First-principles data

r2SCAN meta-GGA run on tetragonal CsKRb2Mg4Bi4 (I4mm) finished: mean electron mass = 0.10 m_e
PBEsol+D3 run on cubic CsKSe (F-43m) finished: mean electron mass = 0.32 m_e
DFT (PBEsol) run on monoclinic SnHg2TeSSe (P21) finished: mean electron mass = 0.36 m_e
DFT (PBEsol) run on rhombohedral ScInN2 (R-3m) finished: mean electron mass = 0.41 m_e
MGGAC run on rhombohedral CaPbF6 (R-3) finished: mean electron mass = 0.68 m_e
SG4 run on tetragonal Na2InPS4 (I-42m) (remark: doubtful) finished: mean electron mass = 0.55 m_e
DFT (PBEsol) run on rhombohedral BeCd5Te6 (R3) finished: mean electron mass = 0.09 m_e
r2SCAN meta-GGA run on rhombohedral PbBi2SnO6 (R3) (remark: doubtful) finished: mean electron mass = 0.87 m_e
r²SCAN+D3(BJ) run on monoclinic Sc2AlInO6 (P21/c) finished: mean electron mass = 0.73 m_e
TASK run on tetragonal Rb2SeCl4I2 (I4/m) finished: mean electron mass = 0.58 m_e
r2SCAN meta-GGA run on orthorhombic MgWO4 (Cmcm) (remark: doubtful) finished: mean electron mass = 4.74 m_e
MS0 run on monoclinic As4Se5 (P21/m) finished: mean electron mass = 0.43 m_e